Calculated properties

MS2 run on orthorhombic CsPbBrCl₂ (space group Pmn2₁) (remark: doubtful: it includes the strain energy of another functional's geometry) finished: mixing energy relative to CsPbBr₃ and CsPbCl₃ in the Pnma structure = 2.214 meV atom⁻¹